Computed values

La4As2TeSe (P2/m) | r²SCAN+rVV10 | Re(ε) at 633 nm 6.3 | optical dielectric constant (imaginary part, 633 nm) 1.4
NbPdAuZn (P4mm) | r2SCAN | average QTAIM atomic volume of Nb 14.6 Å³ | average QTAIM atomic volume of Pd 17.3 Å³ | average QTAIM atomic volume of Au 19.5 Å³ | average QTAIM atomic volume of Zn 11.5 Å³
Ca3GaAl3 (C2/m) | r2SCAN | product of resistivity and electron mean free path along the least favourable axis 38.0 ×10⁻¹⁶ Ω m²
SmB6O8[B(OH)3](OH)5 (P-1) | r²SCAN+rVV10 | O 2p orbital occupancy per atom 4.9 | occupied O 2p band centre relative to the VBM -3.25 eV
Ni13Ga5 (C2/m) | r2SCAN | product of resistivity and electron mean free path along the least favourable axis 24.6 ×10⁻¹⁶ Ω m² | spin polarisation of the current -3 %
AlPSe (P21/m) | r²SCAN+rVV10 | nearest-neighbour Al–P distance 2.33 Å | nearest-neighbour Al–Se distance 2.41 Å
RbAg2VS4 (Ama2) | r²SCAN+rVV10 | effective mass of electrons 5.00 m_0
Ca4FeNi2C5 (C2/m) | r2SCAN | spacing between the uppermost valence band and the next one of like spin 0.29 eV
Zr5Sn3P (P63/mcm) | r2SCAN | electric field gradient Vzz at Sn -12.6 ×10²¹ V/m² | (Vxx − Vyy)/Vzz at the Sn site 0.94 | electric field gradient Vzz at P 1.80 ×10²¹ V/m² | (Vxx − Vyy)/Vzz at the P site 0.00
CuAl5Se8 (F-43m) | r2SCAN | E above hull 30 meV per atom | cohesive energy Ec 3.91 eV per atom | D_calc 4.70 g/cc
Nb4V2In3C3 (C2/c) | r2SCAN | mean atomic volume 15.0 Å³/atom
Hf3Ni2Si4 (C2/m) | r2SCAN | Hf 5d orbital occupancy per atom 3.3 | occupied Hf 5d band center relative to the Fermi level -3.04 eV | Ni 3d orbital occupancy per atom 8.9 | occupied Ni 3d band center relative to the Fermi level -2.74 eV | Si 3p orbital occupancy per atom 3.0 | occupied Si 3p band center relative to the Fermi level -4.29 eV